Simulation summary

LiCaScF6 in P-6 by DFT-LDA → calculated band-gap energy 6.2 eV